{"formula": "Ba4FeNbO8", "sg": "P21/c", "xc": "r²SCAN+U", "μ_0M_s [T]": 0.12}